gold nickel sulfide AuNiS2 in R-3m / SevenNet-l3i5 (machine-learned potential) / shear modulus (Hill average) 22.93 GPa / Young's modulus (Hill average) 63.88 GPa / elastic constant C11 111.4 GPa / elastic constant C12 67.62 GPa / elastic constant C13 84.61 GPa / elastic constant C33 284.8 GPa
germanium oxide in Pna2_1, +1% [100] uniaxial strain / PBEsol / energy relative to the unstrained cell 0.184 meV/atom / uniaxial stress, positive in tension 0.383 GPa
In4GaAsBi4 in Imm2 / PET-OMat-S (machine-learned potential) / shear modulus (Hill average) 15.55 GPa / Young's modulus (Hill average) 40.36 GPa / Poisson's ratio (Hill average) 0.298 / longitudinal speed of sound in a polycrystal 2.881 km/s / transverse speed of sound in a polycrystal 1.546 km/s / elastic Debye temperature 154.6 K
sodium cadmium zinc fluoride Na2CdZnF6 in Fm-3m / r²SCAN (remark: doubtful) / hole mass (harmonic mean over directions) 1.056 m_e
zirconium gallium sulfide Zr2GaS4 in P2/m / PBEsol / volume 22.8 Å³ per atom
nickel germanate in Fd-3m / mBEEF / net moment 0.57 μB per atom
CuPtPS2 in Cmc2_1 / PET-MAD-S 1.6 (machine-learned potential) / shear modulus (Hill average) 38.37 GPa / Young's modulus (Hill average) 103.3 GPa / Poisson's ratio (Hill average) 0.346 / longitudinal speed of sound in a polycrystal 4.808 km/s / transverse speed of sound in a polycrystal 2.333 km/s / elastic Debye temperature 305.6 K
ZnYNS in R-3m / optB86b-vdW (remark: doubtful: it includes the strain energy of another functional's geometry) / energy of formation -1.03 eV per atom